Simulation summary

LDA run on TiMnMo (No. 74) (remark: doubtful: it includes the strain energy of another functional's geometry) finished: heat of formation = -0.03 eV atom⁻¹
r²SCAN run on PbZn3Se3Te (No. 160) finished: computed Eg^dir = 0.748 eV